Simulation summary

transition-state theory on r²SCAN+rVV10 gives the reaction O-H* + MoCl5 → O-MoCl4* + HCl on β-Si3N4(0001) with 6.0 OH and 6.0 NH per nm² (1.50 nm² cell, gas at 10 Pa) (remark: this method missed its lab check on sticking probabilities; a higher saddle may lie on the way; includes a surface proton's move; the slab has a lower form) a log10(r_net / s⁻¹) per site at 150 °C, competing reactions neglected of -5.2, a log10(r_net / s⁻¹) per site at 250 °C, competing reactions neglected of -1.8, a log10(r_net / s⁻¹) per site at 350 °C, competing reactions neglected of -0.7 and a log10(r_net / s⁻¹) per site at 450 °C, competing reactions neglected of -0.6.